First-principles data

hexagonal CSi [P63/mmc]
functional: non-SCC DFTB (tight binding)
relative energy vs. the R3m polymorph: 1118 meV atom⁻¹